Calculations on SiHCH2CHCH2* dissociation to SiCH2CHCH2* + H* on Si-terminated RhSi(011), a MnP-type structure indexed with b < a < c with harmonic transition-state theory on rev-vdW-DF2 (remark: this method missed its lab check on barriers; the saddle has no imaginary mode on a rigid slab) yield a log10 of the forward rate constant in s⁻¹ at 200 °C of 9.2, a log10 of the forward rate constant in s⁻¹ at 300 °C of 10.0, a log10 of the forward rate constant in s⁻¹ at 400 °C of 10.6 and a log10 of the reverse rate constant in s⁻¹ at 300 °C, per site at unit coverages of 9.5. Calculations on CoCl* → Co* + Cl* on Si-terminated CoSi2(111) with harmonic transition-state theory on r2SCAN+rVV10//rev-vdW-DF2 (remark: the same calculation in rev-vdW-DF2 missed its lab check on barriers) yield a log10 of the forward rate constant in s⁻¹ at 200 °C of 10.9, a log10 of the forward rate constant in s⁻¹ at 300 °C of 11.2, a log10 of the forward rate constant in s⁻¹ at 400 °C of 11.4 and a log10 of the reverse rate constant in s⁻¹ at 300 °C, per site at unit coverages of 8.5. With harmonic transition-state theory on rev-vdW-DF2, we obtain for BH2(ads) → BH(ads) + H(ads) on the Co(0001) surface (remark: this method missed its lab check on barriers) a log10 of the forward rate constant in s⁻¹ at 200 °C of 12.3, a log10 of the forward rate constant in s⁻¹ at 300 °C of 12.6, a log10 of the forward rate constant in s⁻¹ at 400 °C of 12.7 and a log10 of the reverse rate constant in s⁻¹ at 300 °C, per site at unit coverages of 11.8. With harmonic transition-state theory on optB88-vdW//rev-vdW-DF2, we obtain for the reaction Al(N(CH3)2)F2* → Al(N(CH3)2)F* + F* on Al/Ni-terminated NiAl(110) (remark: the same calculation in rev-vdW-DF2 missed its lab check on barriers) a log10 of the forward rate constant in s⁻¹ at 200 °C of 5.3, a log10 of the forward rate constant in s⁻¹ at 300 °C of 6.8, a log10 of the forward rate constant in s⁻¹ at 400 °C of 7.8, a log10 of the reverse rate constant in s⁻¹ at 300 °C, per site at unit coverages of 12.4 and a log10 of the reactive sticking coefficient at 300 °C of 0.0. With harmonic transition-state theory on RPBE//rev-vdW-DF2, we obtain for the Pt(111)-mediated dissociation AlH(N(CH3)3)_ad → Al(N(CH3)3)_ad + H_ad (remark: a pose with a barely broken bond is lower; the saddle is mainly another motion than the bond's breaking) a log10 of the forward rate constant in s⁻¹ at 200 °C of 12.3, a log10 of the forward rate constant in s⁻¹ at 300 °C of 12.3 and a log10 of the forward rate constant in s⁻¹ at 400 °C of 12.4. Calculations on CHCHCCCH* dissociation into CHCHC* and CHC* on the Co/Si-terminated CoSi(100) surface with harmonic transition-state theory on rev-vdW-DF2 (remark: this method missed its lab check on barriers) yield a log10 of the forward rate constant in s⁻¹ at 200 °C of 1.1, a log10 of the forward rate constant in s⁻¹ at 300 °C of 3.3, a log10 of the forward rate constant in s⁻¹ at 400 °C of 4.8 and a log10 of the reverse rate constant in s⁻¹ at 300 °C, per site at unit coverages of 8.7. With harmonic transition-state theory on RPBE//rev-vdW-DF2, we obtain for decomposition of adsorbed CH2C(C)CH to adsorbed CH2CC and adsorbed CH on the Ru(0001) surface a log10 of the forward rate constant in s⁻¹ at 200 °C of 7.0, a log10 of the forward rate constant in s⁻¹ at 300 °C of 8.2, a log10 of the forward rate constant in s⁻¹ at 400 °C of 9.0 and a log10 of the reverse rate constant in s⁻¹ at 300 °C, per site at unit coverages of 2.5. Calculations on the reaction (MeCp)* → cyclo[C(CH2)CHCHCHCH]* + H* on Sc/Si-terminated ScSi(010) (axes c < a < b) with harmonic transition-state theory on r2SCAN+rVV10//rev-vdW-DF2 (remark: the same calculation in rev-vdW-DF2 missed its lab check on barriers) yield a log10 of the forward rate constant in s⁻¹ at 200 °C of 3.5, a log10 of the forward rate constant in s⁻¹ at 300 °C of 5.2, a log10 of the forward rate constant in s⁻¹ at 400 °C of 6.3 and a log10 of the reverse rate constant in s⁻¹ at 300 °C, per site at unit coverages of 3.9. Calculations on the reaction ZnI* → Zn* + I* on Mo(110) with harmonic transition-state theory on rev-vdW-DF2 (remark: this method missed its lab check on barriers; a bond is so stretched that an adsorbate may be little more than its pieces; the path may rise further; the barrier may be far too high, as the path may not begin at the reactant's lowest pose; the path may not begin at the reactant's pose; only an estimate, as no saddle converged) yield a log10 of the forward rate constant in s⁻¹ at 200 °C of 2.1, a log10 of the forward rate constant in s⁻¹ at 300 °C of 3.9 and a log10 of the forward rate constant in s⁻¹ at 400 °C of 5.1. With harmonic transition-state theory on RPBE//rev-vdW-DF2, we obtain for H loss from cyclic CH2CH2CH2CH2CH* to cyclic CH2CH2CH2CHCH* and adsorbed H on Al-terminated Al3Ti(110) a log10 of the forward rate constant in s⁻¹ at 200 °C of 1.3, a log10 of the forward rate constant in s⁻¹ at 300 °C of 3.3, a log10 of the forward rate constant in s⁻¹ at 400 °C of 4.8 and a log10 of the reverse rate constant in s⁻¹ at 300 °C, per site at unit coverages of 5.0. Calculations on SiBr2I(a) → SiBrI(a) + Br(a) on the Si-terminated (10-12) face of TaSi2 with harmonic transition-state theory on optB88-vdW//rev-vdW-DF2 (remark: the same calculation in rev-vdW-DF2 missed its lab check on barriers) yield a log10 of the forward rate constant in s⁻¹ at 200 °C of 9.8, a log10 of the forward rate constant in s⁻¹ at 300 °C of 10.3, a log10 of the forward rate constant in s⁻¹ at 400 °C of 10.7 and a log10 of the reverse rate constant in s⁻¹ at 300 °C, per site at unit coverages of 8.7. Calculations on Mo(NH2)F_ads → MoF_ads + NH2_ads on Mo2N(001) (β phase, Mo/N surface termination) with harmonic transition-state theory on optB88-vdW//rev-vdW-DF2 (remark: the same calculation in rev-vdW-DF2 missed its lab check on barriers) yield a log10 of the forward rate constant in s⁻¹ at 200 °C of 2.8, a log10 of the forward rate constant in s⁻¹ at 300 °C of 4.8, a log10 of the forward rate constant in s⁻¹ at 400 °C of 6.2 and a log10 of the reverse rate constant in s⁻¹ at 300 °C, per site at unit coverages of 8.8. Calculations on the dissociation of adsorbed CH2CCH into adsorbed CH2C and adsorbed CH on the Ru/Si-terminated (110) surface of CsCl-type RuSi with harmonic transition-state theory on rev-vdW-DF2 (remark: this method missed its lab check on barriers) yield a log10 of the forward rate constant in s⁻¹ at 200 °C of 4.2, a log10 of the forward rate constant in s⁻¹ at 300 °C of 5.8, a log10 of the forward rate constant in s⁻¹ at 400 °C of 6.9 and a log10 of the reverse rate constant in s⁻¹ at 300 °C, per site at unit coverages of 5.3. With harmonic transition-state theory on optB88-vdW//rev-vdW-DF2, we obtain for the reaction CH3OH* → CH3O* + H* on Al-terminated RuAl(100) (remark: the same calculation in rev-vdW-DF2 missed its lab check on barriers) a log10 of the forward rate constant in s⁻¹ at 200 °C of 10.6, a log10 of the forward rate constant in s⁻¹ at 300 °C of 11.0, a log10 of the forward rate constant in s⁻¹ at 400 °C of 11.2, a log10 of the reverse rate constant in s⁻¹ at 300 °C, per site at unit coverages of 0.8 and a log10 of the reactive sticking coefficient at 300 °C of 0.0. Calculations on CH2CCCHCHCHCO(ads) → CH2CCCHCHCHC(ads) + O(ads) on the Rh(211) surface with harmonic transition-state theory on RPBE//rev-vdW-DF2 yield a log10 of the forward rate constant in s⁻¹ at 200 °C of 0.1, a log10 of the forward rate constant in s⁻¹ at 300 °C of 2.3, a log10 of the forward rate constant in s⁻¹ at 400 °C of 3.8 and a log10 of the reverse rate constant in s⁻¹ at 300 °C, per site at unit coverages of -0.5. With harmonic transition-state theory on r2SCAN+rVV10//rev-vdW-DF2, we obtain for the reaction AlCpI* → AlI* + (Cp)* on Al-terminated γ-TiAl(110) (remark: the same calculation in rev-vdW-DF2 missed its lab check on barriers; the slab's lower magnetic state isn't used) a log10 of the forward rate constant in s⁻¹ at 200 °C of 8.2, a log10 of the forward rate constant in s⁻¹ at 300 °C of 8.9, a log10 of the forward rate constant in s⁻¹ at 400 °C of 9.5 and a log10 of the reverse rate constant in s⁻¹ at 300 °C, per site at unit coverages of 10.5.